{"compound": "reaction Ru(EtCp)* + O* → Ru* + cyclo[C(CH2CH3)(O)CHCHCHCH]* on Ru(10-15)", "method": "r2SCAN+rVV10//rev-vdW-DF2", "remark": "this method puts whole depositions too far uphill", "reaction energy (each species adsorbed separately) [eV]": 1.93}